Simulation summary

| crystal | symmetry | functional | band edge's slope at 300 K (conduction edge at a fixed lattice) [meV/K] | band edge's zero point shift (conduction edge at a fixed lattice) [meV] | band edge's shift at 300 K (conduction edge at a fixed lattice) [meV] |
|---|---|---|---|---|---|
| YScO3 | No. 62 | r2SCAN | -0.42 | -333 | -400 |